Computed values

r2SCAN meta-GGA run on Sc₅MgAg₆ in Immm finished: free-carrier plasma frequency = 4.17 eV, Fermi-surface rms average of v_F = 4.30 ×10⁵ m/s, ρ_0λ product = 12.9 ×10⁻¹⁶ Ω m², lowest free-carrier plasma energy = 3.79 eV, maximum plasma frequency = 4.69 eV, figure of merit ρλ along the optimal transport axis = 10.4 ×10⁻¹⁶ Ω m²
r2SCAN meta-GGA run on MgIrAs in P6̄2m finished: free-carrier plasma frequency = 4.44 eV, Fermi-surface rms average of v_F = 7.37 ×10⁵ m/s, ρ_0λ product = 19.8 ×10⁻¹⁶ Ω m², lowest free-carrier plasma energy = 1.68 eV, maximum plasma frequency = 7.31 eV, figure of merit ρλ along the optimal transport axis = 7.48 ×10⁻¹⁶ Ω m²
r2SCAN+rVV10 run on LaY₅Te₆ in C2/m finished: free-carrier plasma frequency = 4.72 eV, Fermi-surface rms average of v_F = 6.58 ×10⁵ m/s, ρ_0λ product = 15.3 ×10⁻¹⁶ Ω m², lowest free-carrier plasma energy = 4.42 eV, maximum plasma frequency = 4.93 eV, figure of merit ρλ along the optimal transport axis = 14.2 ×10⁻¹⁶ Ω m²
r2SCAN meta-GGA run on La₄CS₃ in P2/c finished: free-carrier plasma frequency = 3.34 eV, Fermi-surface rms average of v_F = 5.21 ×10⁵ m/s, ρ_0λ product = 24.4 ×10⁻¹⁶ Ω m², lowest free-carrier plasma energy = 2.73 eV, maximum plasma frequency = 3.66 eV, figure of merit ρλ along the optimal transport axis = 20.7 ×10⁻¹⁶ Ω m²
r2SCAN meta-GGA run on NiPd₂Te₄ in C2/m finished: free-carrier plasma frequency = 4.37 eV, Fermi-surface rms average of v_F = 5.62 ×10⁵ m/s, ρ_0λ product = 16.0 ×10⁻¹⁶ Ω m², lowest free-carrier plasma energy = 3.88 eV, maximum plasma frequency = 5.03 eV, figure of merit ρλ along the optimal transport axis = 12.6 ×10⁻¹⁶ Ω m²
r2SCAN meta-GGA run on La₅Au in P4/mmm finished: free-carrier plasma frequency = 2.79 eV, Fermi-surface rms average of v_F = 2.98 ×10⁵ m/s, ρ_0λ product = 20.6 ×10⁻¹⁶ Ω m², lowest free-carrier plasma energy = 1.79 eV, maximum plasma frequency = 3.17 eV, figure of merit ρλ along the optimal transport axis = 16.2 ×10⁻¹⁶ Ω m²
r2SCAN meta-GGA run on Y2CoIrB2N2 in P-4m2 finished: free-carrier plasma frequency = 3.01 eV, Fermi-surface rms average of v_F = 4.75 ×10⁵ m/s, ρ_0λ product = 27.4 ×10⁻¹⁶ Ω m², lowest free-carrier plasma energy = 2.80 eV, maximum plasma frequency = 3.11 eV, figure of merit ρλ along the optimal transport axis = 24.1 ×10⁻¹⁶ Ω m²
r2SCAN meta-GGA run on ZrTi₂Ru₃ in P4/mmm finished: free-carrier plasma frequency = 4.51 eV, Fermi-surface rms average of v_F = 7.11 ×10⁵ m/s, ρ_0λ product = 17.5 ×10⁻¹⁶ Ω m², lowest free-carrier plasma energy = 4.40 eV, maximum plasma frequency = 4.56 eV, figure of merit ρλ along the optimal transport axis = 17.5 ×10⁻¹⁶ Ω m²